Calculated properties

[optB88-vdW//rev-vdW-DF2] cyclo[C(C(CH₂)₂)CHCHC(CH₃)CHCH](ads) + O(ads) → cyclo[C(C(CH₂)₂)CCHC(CH₃)CHCH](ads) + OH(ads) on Ru(101̄5) (remark: the same calculation in rev-vdW-DF2 missed its lab check): activation barrier with respect to the separately adsorbed reactants = 1.67 eV
[r2SCAN+rVV10] clean buckled-dimer Si(100)-p(2×2), reaction AlMe2(OiPr) → AlMe(OiPr)* + Me* (dissociative adsorption), in-plane supercell area 1.18 nm² (remark: this method missed its lab check on barriers; no saddle was found; the barrier from the intact adsorbed state is unknown): E_a (relative to the path's starting point) = 0.00 eV
[LDA + Kubo-Greenwood on PBEsol geometries] Al₃Hf (space group I4/mmm, #139), site-exchange disorder, D0₂₂-type, degree of long-range order 0.00 on a scale from 0 (random) to 1 (ordered), no phonons, directionally averaged (remark: not checked against measurements; a cell changed shape, which a film might not allow): residual resistivity ρ_0 = 117 uOhm cm
[transition-state theory on r2SCAN+rVV10] single Mn atom adsorbed at a close-packed step of Cu(100) (remark: this method missed its lab check on barriers): periphery-diffusion hopping rate per path along the foot of the step at 25 °C = 4.3e+07 s⁻¹, periphery-diffusion hopping rate per path along the foot of the step at 100 °C = 4.1e+08 s⁻¹, periphery-diffusion hopping rate per path along the foot of the step at 250 °C = 5.3e+09 s⁻¹, periphery-diffusion hopping rate per path along the foot of the step at 400 °C = 2.2e+10 s⁻¹
[r2SCAN] Cl on O's site in amorphous In-Ga-Zn oxide (In:Ga:Zn = 1:2:1), at an O site originally bonded to Ga at 1.84 Å, Zn at 1.88 Å, Ga at 1.88 Å, Fermi level at the conduction band minimum, against ½Cl2 and ½O2 (remark: a learned potential made the glass; not checked against measurements; one site in one model; may include the glass's own relaxation): formation energy in charge state +1 = 1.95 eV
[r2SCAN+rVV10] free-standing (211) slab of antipolar orthorhombic (Pbca) ZrO₂ with 5 cation layers, orientation given for a 10.1 × 5.3 × 5.1 Å bulk cell, each surface carrying 8 adsorbed H₂O per 91 Å² (remark: not checked against measurements; some molecules are loosely bound and turn easily; sensitive to the arrangement of H): absolute vacuum-level difference between the two surfaces = 0.00 eV
[r2SCAN+rVV10] In₂O₃ (bixbyite), (111) surface, no adsorbates, ligand transfer O* + SF4 → O-SF3* + F*, which hands F to a top In atom (originally bonded to 5 O), 1.78 nm² slab cell (remark: not checked against measurements; a lower path may exist; other bonds change too; the ligand ends on another atom): reverse reaction barrier = 1.74 eV
[RPBE//rev-vdW-DF2] the reaction CH3C(CH2)NCCHN* → CH2C(CH2)NCCHN* + H* on Ni-terminated δ-Ni2Si(100) (axes b < a < c) (remark: not checked against measurements): reaction energy at infinite separation of the adsorbed species = 0.36 eV
[PBEsol (partly with r2SCAN force constants) + T-matrix and Boltzmann transport] C (space group Fd3̄m, #227), point defect Sc_C, defect charge +1, concentration 1e20 cm⁻³, carrier-phonon scattering not included (remark: the same calculation in r2SCAN missed its lab check on dopants that give free carriers; rough, as its electronic state depends on the k-points; rough, as it relaxed to another structure than r2SCAN's; that move may be an artifact of one k-point; rough, as its distortion may be an artifact of one k-point): mean inverse phonon lifetime at 4 THz from defect-induced force-constant changes alone = 1.2 ns⁻¹, mean inverse phonon lifetime at 6 THz from defect-induced force-constant changes alone = 7.4 ns⁻¹, mean inverse phonon lifetime at 8 THz from defect-induced force-constant changes alone = 55 ns⁻¹, mean inverse phonon lifetime at 12 THz from defect-induced force-constant changes alone = 170 ns⁻¹, mean inverse phonon lifetime at 16 THz from defect-induced force-constant changes alone = 200 ns⁻¹, mean inverse phonon lifetime at 24 THz from defect-induced force-constant changes alone = 140 ns⁻¹
[HSE06 on r2SCAN geometries] amorphous In-Zn-O with In:Zn = 1:3, Zn atom (bonded to 3 O and 1 H; to 4 O without the defect; 1.80 Å from the defect) at interstitial H (charge -1; as H on metal; nearest metals Zn at 1.6 Å, Zn at 1.8 Å, Zn at 1.8 Å, Zn at 2.5 Å and Zn at 3.3 Å) (remark: such values missed their lab check; a learned potential made the glass; usually not the lowest form at this charge): zinc-67 quadrupolar coupling C_Q = 32.3 MHz
[r2SCAN ΔSCF] β-Si₃N₄, point defect C_N, charge +1, on the N site with 3 Si at 1.73 Å, atom: Si with 3 N at 1.72 to 1.73 Å and 1 C at 1.90 Å, 1.9 Å from the defect (remark: such values missed their lab check; the frozen core may make Si's shifts 10 to 20% too large): ΔE_B(Si 2p) relative to the perfect crystal = 0.23 eV, initial-state Si 2p binding-energy shift with respect to the pristine crystal = 0.36 eV, final-state term of the Si 2p CLS (referenced to the defect-free bulk) = -0.13 eV
[ωB97M-V//ωB97X-D3(BJ)] ionizing collision of an electron with a free GeF₃I molecule producing GeF₃ + I⁺ + 2e (remark: not checked against measurements): thermodynamic threshold (T = 0 K) = 12.95 eV
[rev-vdW-DF2 + harmonic transition-state theory] inward diffusion of F at the Mo(110) surface, the most weakly bound atom of an adsorbed layer of 5.3 F atoms/nm² (3 per cell), with the others left on the surface, from its most stable site on the surface to that 2.15 to 4.3 Å deep (remark: not checked against measurements; the saddle leads to a state with another adatom moved): common logarithm of the first-order rate constant (s⁻¹) at 200 °C = -50.5, common logarithm of the first-order rate constant (s⁻¹) at 300 °C = -39.6, common logarithm of the first-order rate constant (s⁻¹) at 400 °C = -31.9
[rev-vdW-DF2//r2SCAN+rVV10] a-InGaZnO₄ (6.9 OH/nm²), reaction MoO2Cl2 → MoO2Cl* + Cl* at a full inhibitor layer of butanethiol (bound by BuSH + OH* → C4H9S* + H2O; 5.2 per nm²), less one molecule per cell,, in-plane cell area 1.16 nm² (remark: not checked against measurements; one patch of a glass that a learned potential made; the slab has a lower form): ΔE_r for forming the adsorbed products from the non-interacting reactants = -0.79 eV
[PBE0-D3(BJ)] the gas-phase reaction MnCp(CO)2(NMe3) → MnCp(CO)(NMe3) + CO (remark: this method missed its lab check; a ground state's spin is unsure): enthalpy of bond dissociation at 298 K = 153.4 kJ/mol, entropy change of the reaction at 298 K and 1 bar = 196 J/(mol K)
[HSE06] Pd3Te2 (space group Cmcm), r2SCAN structure, axes a < c < b: specific Sharvin conductance, (001) plane = 0.639 ×10¹⁵ S/m², specific Sharvin conductance, (100) plane = 0.605 ×10¹⁵ S/m², specific Sharvin conductance, (010) plane = 0.412 ×10¹⁵ S/m², specific Sharvin conductance, (110) plane = 0.591 ×10¹⁵ S/m², specific Sharvin conductance, (101) plane = 0.618 ×10¹⁵ S/m², specific Sharvin conductance, (011) plane = 0.612 ×10¹⁵ S/m²
[r2SCAN+rVV10] amorphous HfAl₂O₅ network, reaction Al-O + NH3 → Al-NH2 + H-O of one molecule with one Al-O bond, for a representative 1.79 Å bond between the Al under attack (bound to 4 O) and the leaving-group O (bound to 1 Al and 2 Hf, at 120° and 128° to the bond) (remark: a learned potential made the glass; other bonds change too; the attacked bond doesn't fully break): zero-point energy correction to the reaction energy (relative to the free gas and the empty glass) = 0.14 eV
[B2GP-PLYP-D3(BJ)//ωB97X-D3(BJ)] gas-phase dissociative ionization e⁻ + GaMe2(SH) → GaMe(SH)⁺ + CH3 + 2 e⁻ (remark: not checked against measurements): thermodynamic threshold (T = 0 K) = 9.71 eV
[rev-vdW-DF2] O substituting for one Mo atom at a depth of 1.2 Å in Si-terminated hexagonal MoSi₂(101̄1), optimized geometry has O off its nominal site (remark: this method missed its lab check on pure metals): O_Mo defect formation energy with chemical potentials from gas-phase H₂O minus H₂ for O and the elemental solid for Mo = 0.85 eV, energy of the impurity at this site relative to the same kind of site 4.6 Å deep (negative means more stable here) = -2.17 eV
[ωB97M-V/SMD//B3LYP-D4 with no outer waters] Ag(SO₄)(H₂O)₃⁻ (aq), distorted tetrahedral, singlet, ligand bound by 1 sulfuryl O; ligand, in any protonation state: sulfate (remark: a structure keeps a stray imaginary mode): Wiberg bond order from Ag to the ligand's sulfuryl O = 0.13, lowest Ag–OH2 Wiberg bond index = 0.08, greatest Ag–O_w Wiberg index among the water ligands = 0.13
[rev-vdW-DF2 with HSE06 band edges] ceria (CeO2) (space group Fm-3m), Sb on Ce's site, with the pure elements as reservoirs (remark: not checked against measurements): formation energy with the Fermi level at midgap = 7.32 eV, most stable charge state with the Fermi level at midgap = 1 e
[PW6B95-D3(BJ)//ωB97X-D3(BJ)] intermediate species in the vapor-phase ligand exchange of ScBr₃ with Al(CH₃)₃ producing Sc(CH₃)Br₂ and Al(CH₃)₂Br, singlet state, after bond formation but before bond cleavage (remark: not checked against measurements): relative enthalpy ΔH at 298 K (isolated reactants taken as zero) = -141.9 kJ/mol
[PBEsol ΔSCF on r2SCAN+rVV10 geometries] pristine AlN (101̄0) facet, F atom (bonded to Al of the surface; F-surface Al 1.69 Å; one of 2 alike) of reacted SF6 (split into F3S (on N) and 3 × F (on Al)), coverage 1.08 × 10¹⁴ cm⁻² (remark: its lab check passed, but had no case like this; other products may be lower): F 1s XPS binding energy referred to the vacuum level of the surface before adsorption and calibrated to a single measured peak = 689.77 eV
[rev-vdW-DF2] dissociation of adsorbed CHCHCHCHC into adsorbed CCHCHCHC and H on Ni/Si-terminated NiSi(010) (b < a < c setting) (remark: this method missed its lab check; the surface itself rearranges): reaction barrier measured from the adsorbed reactant = 1.36 eV